Computed values

| compound | symmetry | system | method | median mean free path Λ of thermal energy carriers [nm] | median velocity of the phonons responsible for heat conduction [km s⁻¹] | median relaxation time τ of the heat carriers [ps] |
|---|---|---|---|---|---|---|
| WSe2 | P-6m2 | at 300 K | r2SCAN+rVV10 | 160 | 2.6 | 51 |
| chalcopyrite ZnGeN₂ | - | at a temperature of 600 K | r2SCAN meta-GGA | 120 | 4.1 | 29 |
| AgIn₃As₂S₂ | P-4m2, tetragonal | at a temperature of 300 K | r2SCAN+rVV10 | 11 | 1.5 | 8.4 |
| ZnWN₂ | P6₃/mmc, hexagonal | at a temperature of 600 K | r2SCAN meta-GGA | 7.7 | 2.8 | 2.6 |
| Ba₂WN₃ | P-1, triclinic | at a temperature of 300 K | r2SCAN meta-GGA | 27 | 2.0 | 11 |
| Zn₃InAlO₆ | R3m, rhombohedral | at a temperature of 300 K | r2SCAN meta-GGA | 130 | 3.0 | 43 |
| Sr6ScGa(BO3)6 | R-3 | at 600 K | r2SCAN meta-GGA | 12 | 3.3 | 3.6 |
| MnGeTeO6 | P312 | at 300 K | r2SCAN+U | 41 | 3.4 | 11 |
| Cr | Im-3m, cubic | at a temperature of 300 K | r2SCAN meta-GGA | 240 | 3.4 | 45 |
| TiVO₄ | C2/m, monoclinic | at a temperature of 600 K | r2SCAN+U | 17 | 3.7 | 3.6 |
| SrCaAuAs | F-43m, cubic | at a temperature of 300 K | r2SCAN+rVV10 | 5.4 | 1.7 | 3.4 |
| CrBr₃ | R-3, rhombohedral | at a temperature of 600 K | r2SCAN+U+rVV10 | 12 | 1.8 | 6.3 |